r2SCAN gives Zn substituting for Si in rhodium silicide [No. 62] (remark: not checked against measurements) a heat of solution of zinc (references: bulk Zn and bulk Si) of 1.42 eV. optB86b-vdW on r2SCAN geometries predicts that W substituting for Ta in N6Ta5 [No. 193] (most favorable crystallographically distinct site) (remark: not checked against measurements) has a heat of solution of tungsten (references: bulk W and bulk Ta) of 2.07 eV. optB86b-vdW on r2SCAN geometries gives Ir substituting for Mo in molybdenum mononitride [No. 62] (chemical potentials bounded by the elemental phases or spontaneous vacancy formation, competing compounds not considered) (remark: not checked against measurements; the perfect host can distort, which makes this less sure) a dissolution energy of Ir from bulk Ir (Mo-rich) of 3.29 eV and a dissolution energy of Ir from bulk Ir (N-rich) of 2.22 eV. PBEsol on r2SCAN geometries gives Sb substituting for Ti in titanium disilicide [No. 70] (remark: not checked against measurements) a heat of solution of antimony (references: bulk Sb and bulk Ti) of 5.22 eV. PBEsol on r2SCAN geometries gives Ir on Nb's site in Nb4N3 [I4/mmm] (the lowest of the inequivalent sites, rich limits set by the pure elements or spontaneous vacancies, ignoring other compounds) (remark: not checked against measurements) a dissolution energy of Ir from bulk Ir (Nb-rich) of 3.16 eV and a dissolution energy of Ir from bulk Ir (N-rich) of 1.13 eV. RPBE on r2SCAN geometries predicts that Ga substituting for Ni in trinickel silicide [No. 221] (chemical potentials bounded by the elemental phases or spontaneous vacancy formation, competing compounds not considered) (remark: not checked against measurements) has a dissolution energy of Ga from bulk Ga (Ni-rich) of 0.23 eV and a dissolution energy of Ga from bulk Ga (Si-rich) of -0.34 eV. r2SCAN gives Sb substituting for Mo in trimolybdenum silicide [No. 223] (remark: not checked against measurements) a heat of solution of antimony (references: bulk Sb and bulk Mo) of 3.69 eV. optB86b-vdW on r2SCAN geometries gives Ir substituting for N in ditantalum nitride [No. 162] (lowest-energy inequivalent site, rich limits bounded by the elemental phases or spontaneous vacancy formation, competing compounds not considered) (remark: not checked against measurements) a dissolution energy of Ir from bulk Ir (Ta-rich) of 4.14 eV and a dissolution energy of Ir from bulk Ir (N-rich) of 7.24 eV. r2SCAN gives Sn substituting for Si in titanium monosilicide [No. 62] (remark: not checked against measurements) a heat of solution of tin (references: bulk Sn and bulk Si) of 1.93 eV. optB86b-vdW on r2SCAN geometries gives Hf on Co's site in CoSi2 [Fm-3m] (remark: not checked against measurements) a heat of solution of hafnium (references: bulk Hf and bulk Co) of 3.01 eV. r2SCAN predicts that Sb substituting for Ti in AlNTi2 [No. 194] (remark: not checked against measurements) has a heat of solution of antimony (references: bulk Sb and bulk Ti) of 4.16 eV. HSE06 on r2SCAN geometries gives a single interstitial Rh atom in a-Na2Si2O5 (charge state +1, EF at midgap, averaged over the lowest-energy site of each cell) (remark: not checked against measurements; a learned potential made the glass) a solution energy (atomic Rh reference) of -2.83 eV. PBE0-D3(BJ) on r2SCAN+rVV10 geometries gives one Kr atom in GeSe2 (amorphous) (min.-energy site, 1 cell, d(center–nearest atom) = 3.34 Å in pristine glass, min. contact d(Kr···Se) = 3.67 Å) (remark: not checked against measurements; a learned potential made the glass) an energy of solution from the gas phase (negative if energetically favourable) of -0.22 eV. r2SCAN predicts that Ga on C's site in TiC [Fm-3m] (rich limits set by the pure elements or spontaneous vacancies, ignoring other compounds) (remark: not checked against measurements) has a dissolution energy of Ga from bulk Ga (Ti-rich) of 3.07 eV and a dissolution energy of Ga from bulk Ga (C-rich) of 3.87 eV. PBEsol on r2SCAN geometries predicts that Os substituting for N in divanadium nitride [No. 162] (most favorable crystallographically distinct site) (remark: not checked against measurements) has a dissolution energy of Os with bulk Os and N2 as reference states of 7.53 eV. optB86b-vdW on r2SCAN geometries gives Nb substituting for Ti in titanium nitride [No. 225] (remark: not checked against measurements) a heat of solution of niobium (references: bulk Nb and bulk Ti) of 1.55 eV. r2SCAN gives Ni substituting for C in niobium monocarbide [No. 225] (chemical potentials bounded by the elemental phases or spontaneous vacancy formation, competing compounds not considered) (remark: not checked against measurements) a dissolution energy of Ni from bulk Ni (Nb-rich) of 1.91 eV and a dissolution energy of Ni from bulk Ni (C-rich) of 1.97 eV. PBEsol on r2SCAN geometries predicts that Rh substituting for N in vanadium nitride [No. 187] (remark: not checked against measurements; may not be converged with the cell's size) has a dissolution energy of Rh with bulk Rh and N2 as reference states of 9.56 eV. PBEsol on r2SCAN geometries predicts that Ir on Si's site in NbSi2 [P6222] (rich limits set by the pure elements or spontaneous vacancies, ignoring other compounds) (remark: not checked against measurements) has a dissolution energy of Ir from bulk Ir (Nb-rich) of 0.55 eV and a dissolution energy of Ir from bulk Ir (Si-rich) of 1.53 eV. r2SCAN gives substitutional Zn in tantalum [No. 136] (most favorable crystallographically distinct site) (remark: not checked against measurements) a solution energy of Zn relative to bulk Zn of -0.01 eV. HSE06 on r2SCAN geometries predicts that an excess W atom dissolved in OSG (SiCOH) with 1 methyl : 3 Si (charge state +1, EF at midgap, averaged over the lowest-energy site of each cell) (remark: not checked against measurements; the glass is a bond-switching model) has a solution energy (atomic W reference) of -1.98 eV. r2SCAN gives a single interstitial K atom in a-W4N (relaxation started from the biggest holes in the network, averaged over sites) (remark: not checked against measurements; a learned potential made the glass) a solution energy relative to bulk K of 4.26 eV. DD-PBE0 on r2SCAN geometries predicts that a single interstitial Ti atom in a-AlN (charge 0 e, most stable site in each amorphous cell, cell-averaged) (remark: not checked against measurements; a learned potential made the glass) has a solution energy (atomic Ti reference) of -3.52 eV. r2SCAN on r2SCAN+rVV10 geometries predicts that one HF molecule in borosilicate glass (BSG) with 4 B atoms per 15 Si atoms (Si30B8O72 cell) (min.-energy site, 1 cell, d(center–nearest atom) = 2.59 Å in pristine glass, min. contact d(H···O) = 1.69 Å) (remark: not checked against measurements; the glass is a bond-switching model) has an energy of solution from the gas phase (negative if energetically favourable) of -0.45 eV. optB86b-vdW on r2SCAN geometries gives In substituting for Si in iridium monosilicide [No. 62] (remark: not checked against measurements) a heat of solution of indium (references: bulk In and bulk Si) of 1.90 eV. PBEsol on r2SCAN geometries gives an interstitial Os atom in zirconium nitride [No. 225] (remark: not checked against measurements; it pushes an atom of N off its site) a solution energy of Os relative to bulk Os of 10.12 eV. r2SCAN predicts that an extra Ta atom in amorphous Ni50Zr50 (relaxed from the largest voids, mean over sites) (remark: not checked against measurements; a learned potential made the glass) has a solution energy relative to bulk Ta of 0.62 eV and a solution energy at the transition state of the lowest-barrier hop (bulk Ta reference) of 1.97 eV. RPBE on r2SCAN geometries gives Be substituting for Ta in AlCTa2 [No. 194] (remark: not checked against measurements) a heat of solution of beryllium (references: bulk Be and bulk Ta) of 2.19 eV. PBEsol on r2SCAN geometries predicts that Mg on Al's site in NbAl3 [I4/mmm] (the lowest of the inequivalent sites) (remark: not checked against measurements) has a heat of solution of magnesium (references: bulk Mg and bulk Al) of 0.87 eV. RPBE on rescaled r2SCAN geometries gives N trapped at a vacancy of Si in NiSi2 [Fm-3m] (N next to 3 Si and 1 Ni, including the vacancy's formation, N taken from NH3 with release of H2, removed Si referred to the pure element) (remark: not checked against measurements) a solution energy without ZPE correction of 3.07 eV and an energy of dissolution (r2SCAN ZPVE included) of 2.68 eV. optB86b-vdW on r2SCAN geometries predicts that Cd substituting for Al in platinum dialuminide [No. 225] (remark: not checked against measurements) has a heat of solution of cadmium (references: bulk Cd and bulk Al) of 1.28 eV. PBEsol on r2SCAN geometries predicts that a single Mg impurity atom in a borosilicate glass of composition four B to 15 Si (charge state +1, EF at midgap, averaged over the lowest-energy site of each cell) (remark: not checked against measurements; the glass is a bond-switching model) has a solution energy relative to bulk Mg of 0.83 eV and a solution energy (atomic Mg reference) of -0.88 eV.